First-principles data

DFT (LDA) run on zinc blende NiN finished: V/N = 9.4 Å³ per atom
DFT (r2SCAN) run on Ni5PtRh2 (space group I4/mmm) finished: V/N = 12.2 Å³ per atom